First-principles data

r2SCAN meta-GGA run on K3Rh(C2O4)2Cl2·4H2O in No. 12 finished: number of electrons in occupied 3p states per K atom = 6.0, DOS-weighted average of E − E_VBM over occupied K 3p states = -11.66 eV, number of electrons in occupied 4d states per Rh atom = 7.4, DOS-weighted average of E − E_VBM over occupied Rh 4d states = -1.69 eV, number of electrons in occupied 1s states per H atom = 0.4, DOS-weighted average of E − E_VBM over occupied H 1s states = -7.31 eV
r2SCAN meta-GGA run on Ti4SiC2Sb in No. 187 finished: number of electrons in occupied 3d states per Ti atom = 2.9, occupied Ti 3d band center relative to the Fermi level = -2.69 eV, number of electrons in occupied 3p states per Si atom = 2.9, occupied Si 3p band center relative to the Fermi level = -3.03 eV, number of electrons in occupied 2p states per C atom = 3.4, occupied C 2p band center relative to the Fermi level = -3.67 eV